1. amorphous oxide with a metal composition of In:Ga:Zn = 1:2:1, Zn atom (bonded to 4 O; to 5 O without the defect; 1.81 Å from the defect) at an O vacancy (charge 0; the missing O was bonded to 1 In, 1 Ga and 1 Zn; nearest metals Ga at 1.6 Å, Zn at 1.8 Å, In at 2.0 Å, Zn at 3.4 Å and Ga at 3.5 Å): LAK on r2SCAN geometries (remark: such values missed their lab check; a learned potential made the glass) ⁶⁷Zn C_Q 6.6 MHz
2. rhodium aluminide in Pm-3m, no. 221, random distribution of Rh on the Al sublattice, defect-to-lattice-site ratio 11.8:100, corresponding to 24% of the aluminum positions: r2SCAN on PBEsol geometries (remark: a cell changed shape, which a film might not allow) N(E<sub>F</sub>) 0.80 states/(eV atom)
3. hydroxylated α-Al2O3(0001), with 15.3 bridging OH per nm², surface Al atom (bonded to 5 O; 1.4 Å below the adsorbate-free surface's top heavy atom) beside intact adsorbed BBr3, coverage 0.73 per nm²: r2SCAN ΔSCF on r2SCAN+rVV10 geometries (remark: its lab check passed, but had no case like this; a bond of the surface opens) Al 2p3/2 binding energy shift relative to the substrate peak 0.45 eV, Al 2p3/2 initial-state shift vs. the substrate line 0.29 eV, final-state contribution to the Al 2p3/2 core-level shift relative to the substrate peak 0.16 eV
4. B2 ruthenium monoaluminide in Pm-3m, no. 221, Mo<sub>Ru</sub> defect: DFT-r2SCAN (remark: not checked against measurements) trace of the relaxation volume tensor 4.1 Å³, dE_f/dε for biaxial strain in the (001) plane, tension positive -60 meV/%, strain derivative of the defect formation energy under uniaxial tension along [100] -21 meV/%
5. CH<sub>3</sub>N(C)CH<sub>3</sub>* → CH<sub>3</sub>N(C)CH<sub>2</sub>* + H* on Cu(111): harmonic transition-state theory on optB88-vdW//rev-vdW-DF2 (remark: the same calculation in rev-vdW-DF2 missed its lab check on barriers) 200 °C forward rate constant, log10(k/s⁻¹) -4.1, 300 °C forward rate constant, log10(k/s⁻¹) -1.3, 400 °C forward rate constant, log10(k/s⁻¹) 0.7, log10 of the backward rate constant in site⁻¹ s⁻¹ at 300 °C and unit coverages 8.4
6. amorphous InGaZnO4 of low density (5.24 g/cm³), O atom (bonded to 2 In and 2 Zn; 2.57 Å from the defect) at interstitial H (charge -1; as a hydroxyl; nearest metals Ga at 2.4 Å, Zn at 2.5 Å, Ga at 2.6 Å, Zn at 2.6 Å and Zn at 3.0 Å): HSE06 on r2SCAN geometries (remark: such values missed their lab check; a learned potential made the glass; metals trap two of the electrons, and in HSE06 such forms are almost never as stable as charge +1; includes a lasting rearrangement of the glass) ¹⁷O quadrupole coupling constant (C_Q) -2.99 MHz
7. Ga_S defect in a free-standing 2H-MoS<sub>2</sub> monolayer: rev-vdW-DF2 (remark: such values missed their lab check) trap level E<sub>t</sub> − E<sub>v</sub> (+/0) 0.52 eV, trap depth E<sub>c</sub> − E<sub>t</sub> (+/0) 1.21 eV, absolute (+1/0) transition level (vacuum level = 0) -5.64 eV, trap level E<sub>t</sub> − E<sub>v</sub> (0/−) 1.48 eV, trap depth E<sub>c</sub> − E<sub>t</sub> (0/−) 0.25 eV, absolute (0/-1) transition level (vacuum level = 0) -4.68 eV
8. dissociation of isolated WH⁻ to the W⁻ + H limit: ωB97M-V//ωB97X-D3(BJ) (remark: not checked against measurements; includes a large, rough spin-orbit shift) dissociation energy D_0 2.80 eV
9. SiCH₃* on mixed Ru/Si-terminated RuSi(110) (CsCl structure): rev-vdW-DF2 net atoms-in-molecules (AIM) charge of the adsorbate 0.58 e, change in work function due to adsorption of one adsorbate per 0.97 nm² -0.70 eV, harmonic ν<sub>max</sub> of the adsorbate 3036 cm⁻¹
10. polar o-Hf<sub>0.5</sub>Zr<sub>0.5</sub>O<sub>2</sub> with 6.25% of the cations replaced by La and 1.56% of the O sites left vacant as compensation, polar-phase (111) in-plane lattice, ε<sub>∥</sub> = +3%, this phase in its lowest-energy epitaxial orientation, single quasirandom Hf<sub>15</sub>Zr<sub>15</sub>La<sub>2</sub>O<sub>63</sub> supercell: DFT (LDA) (remark: not checked against measurements) smallest pseudocubic lattice constant 5.088 Å, middle pseudocubic lattice parameter 5.104 Å, largest of the three pseudocubic cell lengths 5.281 Å
11. Na/F co-doped SrTiO<sub>3</sub> perovskite (1 Na replacing Sr and 1 F replacing O per 4 f.u.), most favorable arrangement found, cell and ions relaxed, space group Cm (No. 8), referred to pseudo-cubic axes a ≤ b ≤ c: PBEsol on r2SCAN+rVV10 geometries (remark: this method missed its lab check) optical relative permittivity parallel to a 5.79, electronic dielectric constant ε<sub>∞</sub> along b 5.40, ε<sub>∞</sub> along c 5.76
12. C at the Σ13 (510)[001] symmetric tilt grain boundary in bcc Mo, interstitial, 1.32 solute atoms per nm²: PBEsol + Landauer transport (remark: the same calculation in r2SCAN missed its lab check on pure metals' clean boundaries; may not be converged) change in specific resistance relative to the clean grain boundary 0.006 fΩ m², resistance–area product (RA) 0.566 fΩ m², mean probability of electron backscattering at the interface 41.9 %, Landauer–Büttiker conductance per unit area 0.7394 ×10¹⁵ S/m²
13. the product complex of the gas-phase ligand exchange Pt(CH3)2(cod) + BH3 → PtH(CH3)(cod) + BH2CH3, singlet; cod: 1,5-cyclooctadiene: ωB97X-D3(BJ) scissile Pt–C bond distance 3.44 Å, Mayer bond order of the Pt–C bond broken in the reaction 0.00, scissile B–H bond distance 1.32 Å, Mayer bond order of the B–H bond broken in the reaction 0.60, r_Pt–H (bond formed during the reaction) 1.84 Å, Mayer bond order (MBO) of the Pt–H bond created during the reaction 0.35
14. amorphous Si3N4 with 4.3 NH2 and 4.3 NH per nm², reaction [C5H7O2]* + RuO4 → [C5H7O2]O2RuO2* at a full inhibitor layer of acetylacetone (enol) (bound by Hacac + NH2* → C5H7O2* + NH3; 3.4 per nm²), less one molecule per cell,, 1.16 nm² cell: HSE06-D3(BJ)//r2SCAN+rVV10 (remark: not checked against measurements; its edge-sharing tetrahedra may be unusually reactive; one patch of a glass that a learned potential made; the slab has a lower form) reaction energy to the adsorbed products, relative to the separated reactants -2.46 eV
15. Ir(C2H4)2Cp/N<sub>2</sub>H<sub>4</sub> thermal ALD process for Ir on Ir(211), doses: 10 Pa for 2 s then 100 Pa for 10 s, with 5 s purges: a mean-field microkinetic model on rev-vdW-DF2 (worse than guessing on published processes) (remark: this model missed its lab check; every site acts as a step edge in the model; the precursor already loosens a ligand as it lands; the model has no sink for the precursor's carbon, so any that stays limits growth; no growth of Ir, with solid C favoured; that may be false, as this functional puts deposition too far uphill) net Ir gain per ALD cycle at a substrate temperature of 200 °C 0.00 atoms/nm²
16. clean (100) surface of TiN, inhibitor layer of hexanethiol (bound by HexSH → C6H13S* + ½ H2), 1.78 nm² supercell: rev-vdW-DF2//r2SCAN+rVV10 (remark: r2SCAN+rVV10 missed its lab check on layers' densities and losses) ΔE<sub>rxn</sub> per added molecule, 0 → 0.6 nm⁻² -1.51 eV, ΔE<sub>rxn</sub> per added molecule, 0.6 → 1.1 nm⁻² -1.63 eV, ΔE<sub>rxn</sub> per added molecule, 1.1 → 1.7 nm⁻² -1.62 eV, ΔE<sub>rxn</sub> per added molecule, 1.7 → 2.2 nm⁻² -1.76 eV, ΔE<sub>rxn</sub> per added molecule, 2.2 → 3.4 nm⁻² -1.38 eV, ΔE<sub>rxn</sub> per added molecule, 3.4 → 3.9 nm⁻² -1.38 eV
17. amorphous oxide with a metal composition of In:Ga:Zn = 3:1:1, Zn atom (bonded to 4 O; 3.43 Å from the defect) at interstitial H (charge -1; as H on metal; nearest metals Zn at 1.7 Å, In at 1.9 Å, Zn at 2.5 Å, Ga at 3.0 Å and In at 3.1 Å): DFT-r2SCAN (remark: not checked against measurements; a learned potential made the glass; usually not the lowest form at this charge; without the cell's charged background, about 0.2 eV higher per unit of positive charge; with the core hole its sign may differ) initial-state zinc 1s core-electron binding energy minus its mean value in the film without defects 0.03 eV, initial-state ΔBE(Zn 1s) vs. the same atom without the defect -0.13 eV
18. o-Hf<sub>0.5</sub>Zr<sub>0.5</sub>O<sub>2</sub> (Pca2₁, polar) with 3.12% of O sites vacant and uncompensated, one Hf<sub>16</sub>Zr<sub>16</sub>O<sub>62</sub> quasi-random supercell as a single-domain (111) film, equibiaxial strain of -2%, Voigt axes set with 1 on the long axis and 3 on the polarization vector counted from the fluorite structure: DFT-PBEsol (remark: not checked against measurements) stiffness matrix element C44 89 GPa, stiffness matrix element C55 98 GPa, stiffness matrix element C66 136 GPa
19. Nb<sub>4</sub>N<sub>3</sub> in I4/mmm, no. 139, Ru<sub>Nb</sub> defect, lowest-energy inequivalent site, rich limits bounded by the elemental phases or spontaneous vacancy formation, competing compounds not considered: PBEsol on r2SCAN geometries (remark: not checked against measurements) Ru impurity formation energy in the Nb-rich limit, referenced to bulk Ru 2.32 eV, Ru impurity formation energy in the N-rich limit, referenced to bulk Ru 0.28 eV
20. one Cs atom on free-standing monolayer 1H-MoS2 with a vacancy of one Mo and all its six S neighbours: HSE06+rVV10 on r2SCAN+rVV10 geometries (remark: the same calculation in r2SCAN+rVV10 missed its lab check; the empty opening is metastable) binding strength at the deepest site, measured from the isolated atom (positive if bound) 3.76 eV, energy at the penetration transition state, referenced to the free atom -1.98 eV, energy at the most stable site relative to an adatom on the pristine sheet -1.59 eV, energy difference between the penetration transition state and an adatom on the pristine sheet, positive if the transition state is higher 0.20 eV
21. Y-substituted wurtzite Al<sub>0.67</sub>Sc<sub>0.33</sub>N (8.33% cation-site substitution), (0001) film, in-plane biaxial strain -2%, a single quasi-random Al<sub>28</sub>Sc<sub>16</sub>Y<sub>4</sub>N<sub>48</sub> configuration: r2SCAN+rVV10 effective coordination number of Al 4.0, d<sub>mean</sub>(Al), bond length 1.902 Å, effective coordination number of Sc 4.0, d<sub>mean</sub>(Sc), bond length 2.071 Å, effective coordination number of Y 4.0, d<sub>mean</sub>(Y), bond length 2.198 Å
22. OH adsorbed on Si-terminated tetragonal MoSi2(112): rev-vdW-DF2 net atoms-in-molecules (AIM) charge of the adsorbate -0.81 e, change in work function due to adsorption of one adsorbate per 1.24 nm² -0.01 eV, harmonic ν<sub>max</sub> of the adsorbate 3692 cm⁻¹
23. the aqueous cleavage of the Si-O bond of Si(OSiH3)F2-OSiH3 (a cluster model of SiO2) by F⁻, 3 further explicit waters, etchant at 1 mol/L, associative path: LC-ωPBE-D3(BJ)/SMD//B3LYP-D4 (remark: this method missed its lab check) free energy of the Si–O bond-breaking transition state TS4 relative to the isolated reactants at 25 °C 42.5 kJ/mol, Gibbs free energy change from the separated reactants to the product complex at 25 °C 8.6 kJ/mol
24. Zr<sub>2</sub>Ir in I4/mcm, no. 140, r²SCAN geometry: DFT-HSE06 (remark: the lattice has imaginary phonons at 295 K in one or more functionals) specific Sharvin conductance, (001) plane 0.466 ×10¹⁵ S/m², specific Sharvin conductance, (100) plane 0.501 ×10¹⁵ S/m², specific Sharvin conductance, (110) plane 0.492 ×10¹⁵ S/m², specific Sharvin conductance, (101) plane 0.499 ×10¹⁵ S/m², specific Sharvin conductance, (111) plane 0.502 ×10¹⁵ S/m²